compound; space group; system; theory; result
MoWTi2C3; P1, #1; Sc-for-Ti substitution (site 2 of 2), substitution level 1/8; r²SCAN; DOS within ~0.4 eV of E_F 0.365 states/eV per atom
SnVSe4; -; S-for-Se substitution (next to 2 Sn and 1 V) in a sheet, with 12.5% sulfur; rVV10; workfunction 5.6 eV